LDA gives an ultrathin sheet of monoclinic manganese selenophosphate (MnPSe3) (C2/m) (2 layers) a work function of 5.02 eV.

PBEsol predicts that orthorhombic nickel monogermanide(1 0 0) surface (10.8 Å film) has a work function of 4.71 eV.